DFT results

crystal & symmetry & system & method & remark & result \\
\hline
α-cristobalite GeO$_2$ & - & (001) surface plane, slab thickness = 18.0 Å & PBEsol & - & surface energy 1.54 J/m² \\
CaGa3Si & I4mm & (100) surface, 4.5 Å film & PBE & - & surface energy 0.59 J/m² \\
FeNi & R-3m & (11-20) surface plane, slab thickness = 6.3 Å & PBE & - & work function 4.23 eV \\
PtCu$_6$ & C2/m & (100) surface plane, slab thickness = 4.3 Å & PBE & - & mean distance to the nearest neighbour 2.509 Å; distance between the film's outermost nuclei 3.474 Å; shortest distance between two atoms 2.483 Å \\
MnCoSn$_2$O$_6$ & R3 & - & PBE & not the ground state & largest spin moment on one atom 4.407 μB; energy of mixing from MnSnO3 and CoSnO3 in the R3c structure 6.085 meV/atom \\
GaBP$_2$ & P3m1 & (11-20) surface plane, slab thickness = 7.1 Å & PBE & - & mean distance to the nearest neighbour 2.041 Å; distance between the film's outermost nuclei 6.072 Å; shortest distance between two atoms 1.907 Å \\
PtS2 & P-3m1 & sheet, 3 layers & HSE06 & - & electron affinity 4.75 eV \\
Cd$_2$SeTe & P3m1 & - & PBE & - & lattice constant a 4.535 Å; lattice constant c 7.424 Å; density 5.416 g/cm³; mean distance to the nearest neighbour 2.734 Å; shortest distance between two atoms 2.686 Å \\
Mo$_4$S$_5$SeTe$_2$ & Cm & 2D sheet, 2-layer & PBE0@PBE & - & calculated band gap 1.81 eV \\
WMoSe$_2$S$_2$ & P3m1 & $\mathrm{As_{Se}}$ (next to 3 W), 1/8 substitution & PBEsol & doubtful: it includes the strain energy of another functional's geometry & substitution energy 1.50 eV \\
Cd & Fm-3m & (001) surface plane, slab thickness = 6.8 Å & PBE+SOC & doubtful & density of states within about 0.2 eV of the Fermi level 0.396 states/eV per atom \\
MgAl & R-3m & (10-10) surface plane, slab thickness = 8.8 Å & PBEsol & - & work function 3.83 eV \\
ZrTiSi$_4$ & F222 & - & r²SCAN & - & density of states within about 0.2 eV of the Fermi level 0.324 states/eV per atom \\
NaBiS$_2$ & R-3m & (11-20) surface plane, slab thickness = 6.1 Å & PBEsol & - & surface energy 0.70 J/m² \\
CuInTe2 & I-42d & (110) surface, 8.7 Å film & optB86b-vdW & - & ionization potential 4.85 eV \\
Cd$_2$PI & P3m1 & neutral $\mathrm{V_{Cd}}$ (4-fold site), periodic cell with 36 atoms & PBEsol & doubtful: the moment doesn't fit the electron count, so bands are partly filled on this k-mesh & net spin moment of the cell 0.999 μB; largest spin moment on one atom 0.365 μB \\